First-principles data

compound	system	theory	remark	result
cubic Y2O3	O_i–O_i pair, charge 0, atom: Y with 7 O at 2.22 to 2.36 Å, 2.2 Å from the defect	r2SCAN ΔSCF	such values missed their lab check, which had only other elements	Y 3d BE shift referenced to the same crystallographic site in the pristine host -0.25 eV; Y 3d core-level shift with respect to the site-averaged pristine bulk value -0.27 eV; initial-state Y 3d binding-energy shift with respect to the corresponding site in the pristine crystal -0.25 eV; final-state contribution to the Y 3d core-level shift relative to the same site in the perfect crystal 0.00 eV
surface-hydroxylated bixbyite In2O3(111) (3.4 × 10¹⁴ bridging OH/cm²) after HF uptake of 0.6 × 10¹⁴ cm⁻²	removal of one surface atom as H2O(g), 1.78 nm² slab cell	r2SCAN+rVV10	not checked against measurements; an upper bound	lowest-energy removal cost among the sites examined, any ligands taken off the surface 1.54 eV
gas-phase dissociation TiF4(NMe3) → TiF3(NMe3) + F	-	r2SCAN-D4//ωB97X-D3(BJ)	not checked against measurements	dissociation energy at 0 K 5.86 eV
SiO2 (amorphous, dried, strained and exposed Si, free OH: 1.4/nm²)	O atom (bonded to C, and to Si of the surface) of intact adsorbed acetone, adsorbate coverage of 0.69 per nm²	r2SCAN ΔSCF on r2SCAN+rVV10 geometries	its lab check passed, but had no case like this; one small patch, and a learned potential made the glass; the surface is metastable, as it has a lower form; at best metastable, as a reacted form is lower	O 1s core-level shift excluding final-state screening, relative to the same line of the substrate 2.36 eV
C6H6 adsorbed on C49 TiSi2(021) with Si termination (a < c < b setting)	-	r2SCAN+rVV10//rev-vdW-DF2	the same calculation in rev-vdW-DF2 missed its lab check on binding energies	adsorption free energy in the harmonic approximation at 200 °C and 10 Pa 0.60 eV; adsorption free energy in the harmonic approximation at 300 °C and 10 Pa 0.82 eV; adsorption free energy in the harmonic approximation at 400 °C and 10 Pa 1.04 eV
InGaZnO4 in a low-density amorphous state at 5.53 g/cm³	Zn atom (bonded to 4 O at 1.96 to 2.06 Å), pristine, quenched model 6	HSE06 on r2SCAN geometries	such values missed their lab check; a learned potential made the glass	zinc-67 quadrupolar coupling C_Q 23.0 MHz
Ga1 N1	V_Ga–Si_Ga pair, charge 0, spin 1, about C1 symmetry, nucleus: N with 3 Ga at 1.91 to 1.93 Å, 3.6 Å from the atom with the most spin	HSE06	the ground state is unsure	l = 1 component of the spin population in the atom's PAW sphere 0.539 electrons
Ni(CO)3 + SiH2Cl2 → Ni(SiH2Cl)Cl(CO)3 (gas phase, oxidative addition)	-	ωB97M-V//ωB97X-D3(BJ)	-	ratio of the Eckart tunneling-corrected to the uncorrected rate constant for the highest TS at 100 °C 1; ratio of the Eckart tunneling-corrected to the uncorrected rate constant for the highest TS at 200 °C 1; ratio of the Eckart tunneling-corrected to the uncorrected rate constant for the highest TS at 300 °C 1; ratio of the Eckart tunneling-corrected to the uncorrected rate constant for the highest TS at 400 °C 1
reaction N2* → 2 N* on Si-terminated CoSi2(111) precovered with 16.1 Si per nm²	slab cell with a surface area of 1.12 nm²	harmonic transition-state theory on optB88-vdW//rev-vdW-DF2	the same calculation in rev-vdW-DF2 missed its lab check on clean surfaces' barriers; the surface itself rearranges; the products may have a lower form, or attract	base-10 logarithm of the per-site reverse rate constant in s⁻¹ at 300 °C and unit coverages 2.1
pristine TiN(100)	tricarbonyl(trimethylenemethane)ruthenium adsorbed on a full inhibitor layer of butylphosphonic acid (bound by BuPO3H2 → PC4H10O3* + ½ H2; 5.6 per nm²), in-plane cell area 1.78 nm²	r2SCAN+rVV10	its electronic state is in doubt	d(C_mol···H_inh), shortest 2.79 Å; Δz of the precursor's Ru from the undisturbed layer's top heavy atom, positive above it 3.9 Å; total Bader charge of the adsorbed molecule -0.01 e
c-Ge (Fd-3m) at a substitutional Te doping level of 6.8×10²⁰ cm⁻³ (atomic fraction 1.56%)	neutral dopants in a periodic supercell, undoped r2SCAN lattice parameters, without SOC, CBM taken at L	TASK on r2SCAN geometries	the same calculation in HSE06 missed its lab check	Burstein–Moss shift ΔE_BM (undoped host, rigid bands, same electron concentration) 0.694 eV; rigid-band electron optical effective mass of the undoped host at equal carrier density 0.194 mₑ; unscreened intraband plasma energy ħω_p of the dopant-free host with the Fermi level rigidly shifted to the same electron density 3.11 eV
Cr–Ga pair (neutral atoms, isolated)	lowest-energy state found, zero impact parameter, as a function of c.m. collision energy	scalar-relativistic Hartree-Fock	not checked against measurements	minimum internuclear distance at a collision energy of 1 eV 2.151 Å; minimum internuclear distance at a collision energy of 3 eV 1.905 Å; minimum internuclear distance at a collision energy of 10 eV 1.583 Å; minimum internuclear distance at a collision energy of 30 eV 1.292 Å; minimum internuclear distance at a collision energy of 100 eV 1.005 Å; minimum internuclear distance at a collision energy of 300 eV 0.752 Å